tetragonal LiInO<sub>2</sub> was studied in r2SCAN, where its magnetization M equals 0.0 μB per atom. ordered Sr<sub>0.75</sub>Ca<sub>0.25</sub>S in Cmmm was studied in r2SCAN, where its magnetization M equals 0.0 μB per atom.